Q: What does RPA, on RPBE's structures give for Cd3Rh2Ti3 (10-10) (#189)?
A: The adsorption energy of CO in the random phase approximation is -1.83 eV.

Task: estimate the RPA, on RPBE's structures result for InNi6Te2 (001) (#107).
Answer: adsorption energy of CO in the random phase approximation -0.99 eV

Q: What does RPA, on RPBE's structures give for L12 AgCu3 (111) (remark: relaxed again to a volume 8% larger than its try's)?
A: The adsorption energy of CO in the random phase approximation is -0.53 eV.

Task: estimate the RPA, on RPBE's structures result for the (010) surface of RaCaNi (P21/m).
Answer: adsorption energy of CO in the random phase approximation -1.70 eV

Task: estimate the RPA, on RPBE's structures result for the (201) surface of HfTi3C4 (Cmmm) (sites: 2).
Answer: adsorption energy of CO in the random phase approximation -0.78 eV

Task: estimate the RPA, on RPBE's structures result for Ti5HfN4 (100) (#12).
Answer: adsorption energy of CO in the random phase approximation -3.75 eV

Task: estimate the RPA, on RPBE's structures result for Ti3C2N (114) (#71).
Answer: adsorption energy of CO in the random phase approximation -1.65 eV

Task: estimate the RPA, on RPBE's structures result for VTi2ZrC4 (201) (#65) (sites: 2).
Answer: adsorption energy of CO in the random phase approximation -0.62 eV

Task: estimate the RPA, on RPBE's structures result for SnBe2SiAs4 (100) (#82).
Answer: adsorption energy of CO in the random phase approximation -0.71 eV

Task: estimate the RPA, on RPBE's structures result for Bi2AlTi4 (110) (#140).
Answer: adsorption energy of CO in the random phase approximation -3.20 eV

Task: estimate the the study of adsorption in the RPA (on RPBE's orbitals and r2SCAN+rVV10's structures) result for CdAg2GeTe2Se2 (100) (#5) (sites: 1).
Answer: adsorption energy of CO in the random phase approximation 0.10 eV

Q: What does RPA, on RPBE's structures give for IrLa (010) (#63) (sites: 2)?
A: The adsorption energy of CO in the random phase approximation is -1.64 eV.